Compound  Space group  Functional  Result
La<sub>3</sub>FeSb  P4mm  PET-OMat-S (machine-learned potential)  shear modulus (Hill average) 12.11 GPa; Young's modulus (Hill average) 33.28 GPa; elastic constant C11 62.11 GPa; elastic constant C12 34.50 GPa; elastic constant C13 30.16 GPa; elastic constant C33 85.84 GPa
In<sub>4</sub>Te<sub>3</sub>N  Pm-3m  PET-OMAD-S (machine-learned potential)  shear modulus (Hill average) 22.83 GPa; Young's modulus (Hill average) 59.68 GPa; highest zone-centre vibration of the computed cell 159.5 cm⁻¹; Poisson's ratio (Hill average) 0.307; longitudinal speed of sound in a polycrystal 3.454 km/s; transverse speed of sound in a polycrystal 1.822 km/s
SrSc2Te4  P2/m  SevenNet-0 (machine-learned potential)  shear modulus (Hill average) 14.40 GPa; Young's modulus (Hill average) 37.05 GPa; highest zone-centre vibration of the computed cell 196.1 cm⁻¹; Poisson's ratio (Hill average) 0.287; longitudinal speed of sound in a polycrystal 3.180 km/s; transverse speed of sound in a polycrystal 1.739 km/s
CsTl<sub>2</sub>InBr<sub>4</sub>  P2/m  PET-MAD-S 1.6 (machine-learned potential)  shear modulus (Hill average) 5.97 GPa; Young's modulus (Hill average) 16.01 GPa; Poisson's ratio (Hill average) 0.342; longitudinal speed of sound in a polycrystal 2.203 km/s; transverse speed of sound in a polycrystal 1.081 km/s; elastic Debye temperature 105.9 K
SnPbGe7Si  Cm  MACE-MPA-0 (machine-learned potential)  shear modulus (Hill average) 26.56 GPa; Young's modulus (Hill average) 68.93 GPa; highest zone-centre vibration of the computed cell 315.2 cm⁻¹; energy of mixing from Sn2Ge7Si and Pb2Ge7Si in the Cm structure 0.591 meV/atom; Poisson's ratio (Hill average) 0.298; longitudinal speed of sound in a polycrystal 4.058 km/s
ordered HgS<sub>0.75</sub>Te<sub>0.125</sub>Se<sub>0.125</sub>  Pm  Stillinger-Weber (force field)  shear modulus (Hill average) 21.85 GPa; Young's modulus (Hill average) 58.68 GPa; highest zone-centre vibration of the computed cell 346.0 cm⁻¹; energy of mixing from Hg4S3Se and Hg4S3Te in the Pmn21 structure 1.532 meV/atom; Poisson's ratio (Hill average) 0.343; longitudinal speed of sound in a polycrystal 3.408 km/s
LiCdAlTe<sub>3</sub>  Cm  MACE-MPA-0 (machine-learned potential)  shear modulus (Hill average) 12.94 GPa; Young's modulus (Hill average) 33.77 GPa; Poisson's ratio (Hill average) 0.305; longitudinal speed of sound in a polycrystal 3.193 km/s; transverse speed of sound in a polycrystal 1.691 km/s; elastic Debye temperature 176.6 K
Cu<sub>2</sub>Co<sub>2</sub>PtNi  P4/mmm  PET-OMat-S (machine-learned potential)  shear modulus (Hill average) 81.68 GPa; Young's modulus (Hill average) 212.7 GPa; elastic constant C11 315.9 GPa; elastic constant C12 98.23 GPa; elastic constant C13 149.8 GPa; elastic constant C33 202.0 GPa
ordered Hg<sub>0.2</sub>Mg<sub>0.8</sub>S<sub>0.2</sub>Se<sub>0.8</sub>  R3m  PET-OMAD-S (machine-learned potential)  shear modulus (Hill average) 12.45 GPa; Young's modulus (Hill average) 34.39 GPa; elastic constant C11 69.82 GPa; elastic constant C12 40.27 GPa; elastic constant C13 34.40 GPa; elastic constant C33 75.05 GPa
PdAs2  C2/c  PET-MAD-S 1.6 (machine-learned potential)  shear modulus (Hill average) 38.33 GPa; Young's modulus (Hill average) 99.42 GPa; Poisson's ratio (Hill average) 0.297; longitudinal speed of sound in a polycrystal 4.335 km/s; transverse speed of sound in a polycrystal 2.330 km/s; elastic Debye temperature 284.9 K
Gd5 O12 Sc1 Te1  P1, #1  r2SCAN  shear modulus (Hill average) 67.59 GPa; Young's modulus (Hill average) 175.8 GPa; highest zone-centre vibration of the computed cell 702.2 cm⁻¹; largest spin moment on one atom 6.906 μB; energy of mixing from Gd6TeO12 and Sc6TeO12 in the R-3 structure 12.34 meV/atom; Poisson's ratio (Hill average) 0.301
SrNb<sub>2</sub>O<sub>6</sub>  C2/m  SevenNet-0 (machine-learned potential)  shear modulus (Hill average) 37.43 GPa; Young's modulus (Hill average) 96.70 GPa; Poisson's ratio (Hill average) 0.292; longitudinal speed of sound in a polycrystal 5.354 km/s; transverse speed of sound in a polycrystal 2.904 km/s; elastic Debye temperature 388.1 K
Be<sub>4</sub>IrGa  F-43m  SevenNet-0+D3(BJ) (machine-learned potential)  shear modulus (Hill average) 75.08 GPa; Young's modulus (Hill average) 200.8 GPa; elastic constant C11 305.4 GPa; elastic constant C12 155.1 GPa; elastic constant C44 75.05 GPa; Poisson's ratio (Hill average) 0.337
ScCuAl<sub>2</sub>  P4/mmm  PET-OMat-S (machine-learned potential)  shear modulus (Hill average) 51.56 GPa; Young's modulus (Hill average) 130.0 GPa; elastic constant C11 129.4 GPa; elastic constant C12 73.98 GPa; elastic constant C13 70.43 GPa; elastic constant C33 127.7 GPa
TiRhNi<sub>2</sub>  I4/mmm  MACE-MPA-0 (machine-learned potential)  shear modulus (Hill average) 89.65 GPa; Young's modulus (Hill average) 234.8 GPa; elastic constant C11 290.5 GPa; elastic constant C12 182.8 GPa; elastic constant C13 158.5 GPa; elastic constant C33 275.6 GPa
Sr<sub>6</sub>In<sub>2</sub>GaSi<sub>3</sub>  C2  MACE-MPA-0 (machine-learned potential)  shear modulus (Hill average) 21.84 GPa; Young's modulus (Hill average) 54.14 GPa; highest zone-centre vibration of the computed cell 210.8 cm⁻¹; energy of mixing from Sr2InSi and Sr2GaSi in the Amm2 structure 2.455 meV/atom; Poisson's ratio (Hill average) 0.240; longitudinal speed of sound in a polycrystal 3.978 km/s
Al<sub>6</sub>Si<sub>5</sub>  R-3c  MACE-MPA-0 (machine-learned potential)  shear modulus (Hill average) 20.82 GPa; Young's modulus (Hill average) 57.10 GPa; elastic constant C11 96.53 GPa; elastic constant C12 51.26 GPa; elastic constant C13 65.47 GPa; elastic constant C33 119.0 GPa
CuGa2AsSe2  I-4m2  PBEsol  shear modulus (Hill average) 33.27 GPa; Young's modulus (Hill average) 86.10 GPa; elastic constant C11 121.3 GPa; elastic constant C12 32.40 GPa; elastic constant C13 55.28 GPa; elastic constant C33 98.29 GPa
SrCa<sub>3</sub>Rh  Pm-3m  PET-OMAD-S (machine-learned potential)  shear modulus (Hill average) 18.16 GPa; Young's modulus (Hill average) 44.39 GPa; elastic constant C11 63.87 GPa; elastic constant C12 8.04 GPa; elastic constant C44 13.52 GPa; Poisson's ratio (Hill average) 0.222
Na<sub>4</sub>Zn  I4/mmm  PBEsol  shear modulus (Hill average) 3.63 GPa; Young's modulus (Hill average) 9.73 GPa; elastic constant C11 12.27 GPa; elastic constant C12 9.02 GPa; elastic constant C13 9.44 GPa; elastic constant C33 12.22 GPa
Zr<sub>4</sub>RuAlC<sub>2</sub>  P-6m2  PET-OMat-S (machine-learned potential)  shear modulus (Hill average) 64.81 GPa; Young's modulus (Hill average) 167.7 GPa; elastic constant C11 233.7 GPa; elastic constant C12 92.63 GPa; elastic constant C13 76.23 GPa; elastic constant C33 261.7 GPa
ordered BiBr<sub>2</sub>I<sub>0.5</sub>Cl<sub>0.5</sub>  Cm  LDA  shear modulus (Hill average) 6.08 GPa; Young's modulus (Hill average) 15.87 GPa; Poisson's ratio (Hill average) 0.305
ZnInAsS  R3m  PET-OMAD-S (machine-learned potential)  shear modulus (Hill average) 26.25 GPa; Young's modulus (Hill average) 68.57 GPa; elastic constant C11 98.70 GPa; elastic constant C12 39.83 GPa; elastic constant C13 35.07 GPa; elastic constant C33 114.4 GPa
AgAlSiSe<sub>4</sub>  I-4  MACE-MPA-0 (machine-learned potential)  shear modulus (Hill average) 14.07 GPa; Young's modulus (Hill average) 36.82 GPa; elastic constant C11 49.99 GPa; elastic constant C12 17.64 GPa; elastic constant C13 27.99 GPa; elastic constant C33 40.84 GPa
Hf2ZrRu3Fe3Si3  Imm2  PBEsol  shear modulus (Hill average) 108.5 GPa; Young's modulus (Hill average) 281.9 GPa; highest zone-centre vibration of the computed cell 334.1 cm⁻¹; energy of mixing from ZrRuFeSi and HfRuFeSi in the F-43m structure -0.219 meV/atom; Poisson's ratio (Hill average) 0.299; longitudinal speed of sound in a polycrystal 6.072 km/s
ScTi<sub>7</sub>  P-6m2  PET-OMAD-S (machine-learned potential)  shear modulus (Hill average) 38.35 GPa; Young's modulus (Hill average) 101.8 GPa; highest zone-centre vibration of the computed cell 252.6 cm⁻¹; energy of mixing from Ti and Sc in the P63/mmc structure 40.01 meV/atom; Poisson's ratio (Hill average) 0.327; longitudinal speed of sound in a polycrystal 5.731 km/s
CaMg<sub>2</sub>P<sub>2</sub>O<sub>8</sub>  P-3  PBEsol  shear modulus (Hill average) 30.80 GPa; Young's modulus (Hill average) 82.77 GPa; elastic constant C11 137.8 GPa; elastic constant C12 61.98 GPa; elastic constant C13 66.64 GPa
ordered CsLi<sub>2</sub>As<sub>0.5</sub>Sb<sub>0.5</sub>  Pmm2  PBEsol  shear modulus (Hill average) 10.86 GPa; Young's modulus (Hill average) 27.20 GPa; Poisson's ratio (Hill average) 0.252; longitudinal speed of sound in a polycrystal 3.026 km/s; transverse speed of sound in a polycrystal 1.742 km/s
AgHg<sub>2</sub>GaSe<sub>4</sub>  I-42m  PET-OMat-S (machine-learned potential)  shear modulus (Hill average) 15.62 GPa; Young's modulus (Hill average) 42.00 GPa; elastic constant C11 57.98 GPa; elastic constant C12 39.35 GPa; elastic constant C13 38.72 GPa; elastic constant C33 54.62 GPa
Na2InLaIBr5  P1  PET-MAD-S 1.6 (machine-learned potential)  shear modulus (Hill average) 5.24 GPa; Young's modulus (Hill average) 14.12 GPa; Poisson's ratio (Hill average) 0.347; longitudinal speed of sound in a polycrystal 2.420 km/s; transverse speed of sound in a polycrystal 1.173 km/s; elastic Debye temperature 118.8 K
SrMg<sub>7</sub>O<sub>8</sub>  P3m1  PBEsol  shear modulus (Hill average) 37.30 GPa; Young's modulus (Hill average) 100.2 GPa; elastic constant C11 159.8 GPa; elastic constant C12 92.39 GPa; elastic constant C13 83.42 GPa
Zr3Pd4Bi3As  I222  PET-OMAD-S (machine-learned potential)  shear modulus (Hill average) 32.82 GPa; Young's modulus (Hill average) 88.72 GPa; highest zone-centre vibration of the computed cell 209.6 cm⁻¹; energy of mixing from Zr3Pd4As4 and Zr3Pd4Bi4 in the I-42m structure 26.70 meV/atom; Poisson's ratio (Hill average) 0.351; longitudinal speed of sound in a polycrystal 3.928 km/s